1. interstitially incorporated Bi in amorphous Ni50Zr50, relaxed from the largest voids, site-averaged: PBEsol on r2SCAN geometries (remark: the same calculation in r2SCAN missed its lab check; a learned potential made the glass; single hops understate the barrier to diffusion) lowest hopping barrier (single jump) 1.28 eV
2. [SiO(C6H5O)(OH)2]- in aqueous media, tetrahedral, singlet, ligand bound by 1 phenolic O; ligand, in any protonation state: phenolate: ωB97M-V/SMD//B3LYP-D4 with no outer waters HOMO eigenvalue -8.511 eV, E(LUMO) (may correspond to a diffuse state) 0.831 eV, ΔE_solv (continuum model) -300.8 kJ/mol, magnitude of the dipole moment with the center of mass as origin 11.02 D
3. alpha-aluminum oxide (R-3c), interstitial nickel atom, charge state 0, defect concentration 1×10²⁰ cm⁻³, T = 300 K, within the RTA: r2SCAN + T-matrix and Boltzmann transport (remark: this method missed its lab check) phonon frequency f_50 at 50% of the accumulated κ_ph 5.2 THz, phonon mean free path at 50% cumulative thermal conductivity 31 nm
4. c-indium(III) oxide, interstitial vanadium atom, in the energetically most favorable arrangement on its migration route: DFT (PBEsol) (remark: a doubtful electronic state; not checked against measurements) defect relaxation volume in charge state +3 at E_F = E_VBM 17.2 Å³, trace of the relaxation volume tensor for q = +3, E_F at the CBM 33.2 Å³
5. ordered Hf0.5Zr0.5O2 (Pc), defect pair of tantalum at the hafnium position and nitrogen at the oxygen position, polar orthorhombic phase, Hf and Zr in alternate (001) planes, charge +1, spin 1/2, on the O site with 2 Hf and 1 Zr at a mean 2.11 Å, about C1 symmetry, nucleus: O with 1 Ta at 2.15 Å, 2 Zr at 2.17 to 2.31 Å, 1 Hf at 2.18 Å and 1 O at 2.46 Å, 2.63 Å from the atom with the most spin: hybrid DFT (HSE06) (remark: this charge is never the stable one) isotropic hyperfine parameter a for ¹⁷O -19.1 MHz, anisotropic part b of the ¹⁷O hyperfine interaction (A∥ = a_iso + 2b) -7.55 MHz, ¹⁷O quadrupolar coupling constant C_Q -2.63 MHz, EFG asymmetry (V_xx − V_yy)/V_zz 0.37, net spin within the atom's Voronoi cell 0.044 electrons, net s-electron spin within the atom's projector augmented-wave sphere 0.002 electrons
6. clean W(110) + 3.5 F/nm², recoil ejection of WF from the surface, recoil of 11.69 eV along the outward normal given to the entire WF group with the ligands it shares with neighbours, 10 W–W and 1 F–W surface bonds, W 1.57 Å beneath the top atom, cell area 0.85 nm², 0 K, one trajectory: r2SCAN molecular dynamics peak restoring force on the WF group 5.03 eV/Å, distance risen by the WF when the restoring force peaks 1.79 angstrom, ejection angle from the surface normal as the WF clears the surface 18 deg, surface-parallel component of the WF translational energy at escape 0.05 eV, internal kinetic energy of WF at the moment of escape 0.29 eV, lattice kinetic energy as the departing WF clears the slab 0.75 eV
7. B3 aluminum arsenide, vanadium at the aluminum position, global-minimum configuration found for each charge state: hybrid DFT (HSE06) (remark: not checked against measurements) isotropic elastic dipole in charge state 0 (positive for lattice expansion) 1.2 eV
8. bare InP(110) following iodine adsorption, 4.1 × 10¹⁴ cm⁻² I added, reaction HI(g) → I(surface) + 1/2 H2(g), cell area 1.47 nm²: HSE06//r2SCAN+rVV10 (remark: r2SCAN+rVV10 missed its lab check on metals; a rebuilt layer, which a real surface needn't reach) avg. reaction energy, zero to current coverage -1.11 eV